Simulation summary

Task: estimate the PBEsol result for Mn2RhSe4 in P1, #1.
Answer: near-Fermi-level density of states (DOS, window half-width ≈ 0.4 eV) 0.614 states/eV per atom, spin polarization around the Fermi energy 11.99 % and largest atomic spin magnetic moment 3.128 μB

Q: What does SOGGA give for an oxygen-on-nitrogen substitution in Cr3CN in Cmcm, #63 (1 in 6)?
A: The near-Fermi-level density of states (DOS, window half-width ≈ 0.4 eV) is 0.780 states/eV per atom.